Calculated properties

The etch step (*O)3Si(OCH3) + HCl(g) → (*O)2SiCl(OCH3) + *OH (HCl breaking the Si-O back bond) on (101)-oriented α-cristobalite SiO<sub>2</sub> with 4.9 single surface silanol groups per square nanometer (cell area 1.63 nm²) was studied in r2SCAN+rVV10 (remark: so low a frequency is only rough), where its lower bound on the transition state's imaginary frequency equals 94 cm-1.